Computed values

complexed product pair [Si(NH2)(OCH3)2(CH2CH2CH3)···Si(NH2)3(OCH3)] from the reaction of Si(OCH3)3(CH2CH2CH3) with Si(NH2)4 in the gas phase, singlet; second reactant: a molecular model of an amino group; surface modeled: silicon nitride | ωB97X-D3(BJ) | entropy relative to the separated reactants at 298 K and 1 bar -172.7 J/(mol K) | q_Hirshfeld (first reactant fragment) -0.04 e
bare molybdenum(110), reaction Mo(PhEt)2 → C16H19Mo* + H* (by C-H scission; Mo(PhEt)2 = bis(ethylbenzene)molybdenum) at a full inhibitor layer of butanethiol (bound by BuSH → C4H9S* + ½ H2; 5.9 per nm²), 10 Pa gas pressure, 1.54 nm² cell | transition-state theory on rev-vdW-DF2//r2SCAN+rVV10 (remark: not checked against measurements; a structure isn't fully relaxed; from a constrained structure, not a true saddle; the final products' energy is unknown; the inhibitors move aside, over an unknown barrier; with estimated vibrations) | log10 of the site-normalized net reaction rate in s⁻¹ at 150 °C, with competing channels neglected -51.4 | log10 of the site-normalized net reaction rate in s⁻¹ at 250 °C, with competing channels neglected -42.0 | log10 of the site-normalized net reaction rate in s⁻¹ at 350 °C, with competing channels neglected -35.6